Calculations on a Ga atom (bonded to 4 O; 3.27 Å from the defect) at an O vacancy holding one H (charge +1; as H on metal; the missing O was bonded to 3 Ga; nearest metals Ga at 1.8 Å, Ga at 2.1 Å, Ga at 2.4 Å, Ga at 3.2 Å and Ga at 3.5 Å) in Ga₂O₃ in the amorphous state with HSE06 on r2SCAN geometries (remark: such values missed their lab check; a learned potential made the glass; the sign means little, as η is near 1) yield a ⁷¹Ga quadrupolar coupling constant C_Q of -18.9 MHz.
With LAK on r2SCAN geometries, we obtain for a Ga atom (bonded to 4 O at 1.84 to 2.02 Å) in amorphous ternary oxide containing gallium and zinc in a mole ratio of 5 to 1 (defect-free, quenched sample 5) (remark: such values missed their lab check; a learned potential made the glass) a ⁷¹Ga quadrupolar coupling constant C_Q of -30.7 MHz.
Calculations on a Ga atom (bonded to 4 O at 1.80 to 1.89 Å) in amorphous ternary oxide containing gallium and zinc in a mole ratio of 2 to 1 (defect-free, quenched sample 4) with r2SCAN with semicore states (remark: such values missed their lab check; a learned potential made the glass; the sign means little, as η is near 1) yield a ⁷¹Ga quadrupolar coupling constant C_Q of -14.6 MHz.
Calculations on a Ga atom (bonded to 4 O; 3.31 Å from the defect) at an O vacancy holding one H (charge -1; as H on metal; the missing O was bonded to 1 In and 2 Ga; nearest metals Ga at 1.5 Å, In at 1.6 Å, Ga at 2.3 Å, Ga at 3.3 Å and In at 3.4 Å) in amorphous ternary oxide containing indium and gallium in a mole ratio of 1 to 2 with LAK on r2SCAN geometries (remark: such values missed their lab check; a learned potential made the glass; metals trap two of the electrons, and in HSE06 such forms are almost never as stable as charge +1) yield a ⁷¹Ga quadrupolar coupling constant C_Q of 14.9 MHz.
With LAK on r2SCAN geometries, we obtain for a Ga atom (bonded to 4 O; 3.66 Å from the defect) at an O vacancy holding two H (charge +2; as one H on metal and a hydroxyl; the missing O was bonded to 3 Ga; nearest metals Ga at 1.8 Å, Ga at 2.1 Å, Ga at 2.1 Å, Ga at 3.1 Å and Ga at 3.6 Å) in amorphous ternary oxide containing indium and gallium in a mole ratio of 1 to 5 (remark: such values missed their lab check; a learned potential made the glass) a ⁷¹Ga quadrupolar coupling constant C_Q of 20.3 MHz.